DFT results

Cs$_{3}$LiAg$_{2}$Te$_{3}$ (space group Pmmn, No. 59) by r2SCAN+rVV10 → static permittivity 9.4
TiGeTe$_{6}$ (space group C2/m, No. 12) by hybrid DFT (HSE06) → calculated least direct gap 0.79 eV
Sr$_{2}$H$_{2}$ICl (space group P4mm, No. 99), gap: HSE06, wavelength: 1064, thickness: 500 by r2SCAN with independent particles and HSE06's gap, where absorption reaches 1 per μm (remark: by direct transitions alone, 0.67 eV above the indirect gap) → photon energy at which absorption reaches 1 per μm 5.40 eV
CsCl-type ZrPd, compare: structure by BEEF-vdW against the same structure → energy in BEEF-vdW above the lower structure in its try's report 48 meV per atom
Li$_{6}$AuZn (space group Pm-3, No. 200) by DFT-PBEsol → mean linear thermal expansion at 300 K in the full quasi-harmonic approximation by PBEsol 43.6 10⁻⁶/K, share of the other modes' expansion at 300 K that stiffening modes cancel, by PBEsol 1 %
KWO2N (space group P4mm) by r2SCAN+rVV10 → energy of formation -1.77 eV/atom
PrPt$_{4}$B (space group P6/mmm, No. 191) by r2SCAN+rVV10 → spin polarisation of the current, negative for the minority spin 0.0 %, root-mean-square Fermi velocity 5.94 10⁵ m/s, lowest plasma frequency of any direction 2.67 eV, resistivity times mean free path 20.5 10⁻¹⁶ Ω m², resistivity times mean free path, along the best axis 10.9 10⁻¹⁶ Ω m², resistivity times mean free path, along the worst axis 36.7 10⁻¹⁶ Ω m²
ZrCl4 (space group Cmmm) by r2SCAN+rVV10 → density 2.92 g/cm³, energy above competing phases 67 meV/atom, cohesive energy 4.34 eV/atom; vs lab value: ZrCl4 (P2/c): cohesive energy 4.28 eV per atom (heats of formation); ZrCl4 (monoclinic, P2/c): density 2.8 g/cm³
ordered Cs$_{0.2}$Na$_{0.4}$Li$_{0.4}$Cl (space group Amm2, No. 38) by hybrid DFT (HSE06) → calculated least direct gap 6.29 eV
epsilon-VO(PO$_{4}$) (space group Cc, No. 9) by DFT (r2SCAN) → density 3.29 g/cm³, energy above competing phases -72 meV/atom, cohesive energy 5.61 eV/atom
Ce3Nd2O9 (space group I-4m2) by DFT (r2SCAN) → shear modulus 62 GPa, Young's modulus 163 GPa
cubic perovskite LiBaF$_{3}$ by DFT (r2SCAN) → highest zone-centre line's slope with pressure 9.34 cm⁻¹ per GPa, highest zone-centre line's Grüneisen parameter 1.97, least Grüneisen parameter of a zone-centre line above 50 cm⁻¹ 1.20, bulk modulus under hydrostatic pressure 80 GPa, highest vibration at Γ, without the longitudinal shift 380 cm⁻¹
LuNi$_{2}$In (space group Fm-3m, No. 225) by a learned potential, at 300 K with vibrations, on a structure that the potential relaxed and DFT didn't → volume at 300 K with vibrations by a learned potential 16.28 Å³ per atom
Lu2ZrO2I4 (space group P3m1) by DFT (r2SCAN) (remark: or more) → electron mass in the heaviest direction 50 mₑ, hole mass in the heaviest direction 50 mₑ
Th$_{6}$Pd$_{5}$Au$_{3}$ (space group R3, No. 146) by DFT (r2SCAN) → volume 23.4 Å³/atom
RbAsS2 (space group C2/c, #15) by r2SCAN+rVV10 → volume 30.4 Å³/atom